Calculated properties

Q: What does r²SCAN give for S_Te (4-fold site) in vanadium silver telluride V4AgTe8 (space group I-4m2) (1/16 substitution)?
A: The electronic DOS in a window of about ±0.4 eV centered on the Fermi energy is 0.517 states/eV per atom, the spin polarisation in the vicinity of the Fermi level is 43.87 %, the total magnetization of the cell is 13.73 μB and the max. atomic spin moment m_s is 1.928 μB.